Calculated properties

HSE06 predicts that the (110) face of fresnoite-type Ba<sub>2</sub>VSi<sub>2</sub>O<sub>8</sub> (outermost layer SiO, subsurface 2 O, from the bulk band edges) has an electron affinity χ of 2.15 eV. r2SCAN with HSE06 band edges gives an O vacancy defect in Cd<sub>3</sub>O<sub>2</sub>S [Cc] (lattice site 4a (0.41 0.26 0.64), growth environment most favourable for its incorporation) (remark: further charges may be stable) a defect formation energy at mid-gap of -0.65 eV.